Calculated properties

## Fe-microcline (FeKSi3O8), element: Fe
PBEsol+U+V (U and V by linear response) results
largest moment of an atom by PBEsol+U+V: 3.74 μB

## FeNi7Ge8Te8O48 [P-3], element: Fe
PBEsol+U+V (U and V by linear response) results
largest moment of an atom by PBEsol+U+V: 3.53 μB

## cobalt blue (CoAl2O4), element: Co
PBEsol+U+V (U and V by linear response) results
largest moment of an atom by PBEsol+U+V: 2.50 μB

## Sr5V3O13 [P63/m], element: V
PBEsol+U+V (U and V by linear response) results
largest moment of an atom by PBEsol+U+V: 0.86 μB

## LiCa6CoSe8O24 [I-4], element: Co
PBEsol+U+V (U and V by linear response) results
largest moment of an atom by PBEsol+U+V: 2.80 μB